DFT results

Q: What does vdW-DF3-opt2 give for Y3Sc3RhPbSi (P-6, hexagonal) (ε_biax = -3.6% in the (0001) plane, all other strains zero)?
A: The calculated E_gap is 0.00 eV.

Task: estimate the DFT-HSE06 result for Cs3RbIr2Cl2Br10 (Pmm2, orthorhombic) (at p = 4 GPa) (remark: doubtful: the run may have ended in a false, metastable or unconverged electronic or spin state).
Answer: maximum atom-resolved spin moment 0.030 Bohr magnetons

Task: estimate the DFT-HSE06 result for CsSbF4 (C2) (on the lattice of CsAsF4).
Answer: electron effective mass 1.14 m_e

Task: estimate the HSE12 result for MgCdHg2Te4 (P3m1).
Answer: volume 34.7 Å3/atom

Task: estimate the TPSS result for Mg2SnSiN4 (I-42m, tetragonal) (at p = 3 GPa).
Answer: directionally averaged hole effective mass (harmonic mean) 1.350 m_e

Task: estimate the MGGAC result for Ta2HfGe3C6 (P3m1, trigonal).
Answer: electronic density of states near the Fermi level (within about 0.4 eV) 0.284 states/eV per atom

When Cr2Al (I4/mmm) is measured, the density is 5.633 g/cm³ (X-ray).
Q: What does DFT-PBEsol give for Cr2Al (P-3m1, trigonal) (UUD spin structure)?
A: The lattice parameter along the a axis is 4.058 Å, the c lattice constant is 2.525 Å, the ρ is 6.040 g cm⁻³ and the mean NN distance is 2.450 Å.

Task: estimate the MACE-MPA-0 (machine-learned potential) result for YSc2Te3 (P-3m1).
Answer: lowest ω_opt(Γ) (< 0 if imaginary) 67.01 1/cm